a missing O atom near the SiO₂-on-Si₃N₄ interface (2.6 Å into the amorphous SiO2 from interface 2, at a site bonded to 2 Si) was studied in r²SCAN (remark: one site in one model; shallow levels aren't counted), where its equilibrium charge state for EF = E_VBM of a-Si₃N₄ equals 2 e and its stable charge state at the CBM of amorphous Si₃N₄ equals 0.00 e.